Simulation summary

Formula & Case & Method & Remark & C_Q(¹⁷O) [MHz] \\
\hline
amorphous InGaZnO$_{4}$ cooled from the melt at 270 K/ps & O atom (bonded to 2 Ga and 1 Zn; 3.64 Å from the defect) at an O vacancy (charge +2; the missing O was bonded to 1 In and 2 Ga; nearest metals Ga at 2.1 Å, In at 2.2 Å, Ga at 2.4 Å, Zn at 3.0 Å and Ga at 3.0 Å) & LAK on r²SCAN geometries & such values missed their lab check; a learned potential made the glass; includes a lasting rearrangement of the glass & 4.69 \\